Computed values

compound  space group  case  functional  remark  result
NiIr2Si2  P-3m1, trigonal  -  PET-OMat-S (machine-learned potential)  -  Voigt–Reuss–Hill shear modulus 74.77 GPa; Young's modulus (Voigt–Reuss–Hill average) 201.1 GPa; second-order elastic constant C11 317.6 GPa; second-order elastic constant C12 188.1 GPa; second-order elastic constant C13 134.8 GPa; second-order elastic constant C33 394.6 GPa
NaS8  Cm, monoclinic  at a pressure of 1.5 GPa  PET-OMAD-S (machine-learned potential)  doubtful: it relaxed to a cell whose proportions differ from the given one's by over 8%  cell volume per atom 22.4 Å³ per atom
ordered Cs0.5Na0.5Br  P4/nmm, tetragonal  -  PET-OMAD-S (machine-learned potential)  -  formation energy per atom -1.74 eV/atom
C6H9N3Se2  P21, monoclinic  -  optB88-vdW  -  hole effective mass (harmonic mean over directions) 1.920 m_e